First-principles data

- InPu (P4/mmm, tetragonal): TASK computed bandgap energy 0.00 eV
- ordered Ga$_{0.4}$Al$_{0.6}$P (I-4m2, tetragonal), Ge substituting for P (site 1 of 3), 1 in 25: r2SCAN+rVV10 (remark: doubtful) total magnetization of the cell 0.250 μB, maximum local spin moment 0.042 μB
- In$_2$Pt$_3$ (P6$_3$/mmc, hexagonal): LDA (remark: doubtful) mean density of states in a window of roughly ±0.4 eV centred on E$_F$ 0.227 states/eV per atom
- Y$_4$Se$_3$O$_2$ (C2/m, monoclinic), Te substituting for Se (6-fold site), 1 in 9: SCAN+rVV10 mean density of states in a window of roughly ±0.4 eV centred on E$_F$ 0.321 states/eV per atom
- RhNb(110) slab (Pmma, orthorhombic), 5.1 Å film: HSE06 mean density of states in a window of roughly ±0.2 eV centred on E$_F$ 0.476 states/eV per atom
- Fe14CoPt (Pm-3m), neutral Pt-on-Fe antisite (site 3 of 3), 32-atom cell: N12 mean density of states in a window of roughly ±0.4 eV centred on E$_F$ 0.802 states/eV per atom, spin polarisation near the Fermi level -24.58 %, total magnetization of the cell 73.62 μB, maximum local spin moment 2.612 μB
- Heusler GaNi$_2$Nb(110) slab (Fm-3m, cubic), 4.2 Å film: vdW-DF-cx (remark: doubtful) work function Φ 4.38 eV
- PtRuCaSi$_2$ (I-4m2, tetragonal), Ge substituting for Si, 1 in 10: r2SCAN+SOC mean density of states in a window of roughly ±0.4 eV centred on E$_F$ 0.322 states/eV per atom
- Pb5SnSe6 (Amm2), sheet, 2 layers: r2SCAN+rVV10 (remark: doubtful) electron affinity 3.03 eV
- Ba2IrO3 (Immm), (010) surface, 4.0 Å film: r2SCAN+D3(BJ) γ$_{surf}$ 0.99 J/m2
- TiZnSiO$_5$ (Cc, monoclinic), Al substituting for Zn, 1 in 4: r2SCAN+D3(BJ)-ATM total magnetization of the cell 1 μB, maximum local spin moment 0.425 μB
- Mo$_2$NbC$_3$ (P-62c, hexagonal): RPA@r2SCAN excess enthalpy over a mechanical mixture of P-6m2 MoC and P-6m2 NbC 5.934 meV/atom
- AlAuTi (F-43m, cubic): EAM (force field) (remark: without LO-TO splitting) highest phonon wavenumber at q = 0 (without LO–TO splitting) 191 cm^-1
- Al$_2$Ga$_2$Mn$_3$, slab model of the (100) surface, about 8 Å thick (on the ordered crystal's own axes), with Tl for the outermost Al: vdW-DF-cx total magnetic moment per atom 1.17 μ_B/atom
- Au$_3$AgPd$_2$Cr$_2$ (Fmmm, orthorhombic): r²SCAN density ρ 13.04 g/cm3, average nearest-neighbor distance ⟨d$_{NN}$⟩ 2.830 angstrom, unit-cell edge length a 7.935 angstrom, b 8.074 angstrom, lattice constant c 8.075 angstrom, mean nearest-neighbour (NN) distance of gold for a coordination number of 12 2.838 angstrom
- VTa$_5$CN$_5$ (P3m1, trigonal): r²SCAN mean density of states in a window of roughly ±0.4 eV centred on E$_F$ 0.284 states/eV per atom